Calculated properties

LDA (VWN) run on TaS2, N substituting for S (NS) in a sheet, 12.5% N finished: density of states within about 0.4 eV of the Fermi energy = 0.409 states/eV per atom